First-principles data

[DD-PBE0 on HSE06 geometries] monoclinic ZrO2 (space group P21/c, No. 14), Ru_Zr center, charge -1, spin 1/2, about C1 symmetry, nucleus: Zr with 7 O at 2.05 to 2.27 Å, 3.17 Å from the atom with the most spin (remark: hardly checked against measurements for such a metal; the isotropic part lacks core polarization): anisotropic component (A∥ − A_iso)/2 of the ⁹¹Zr hyperfine tensor = -0.74 MHz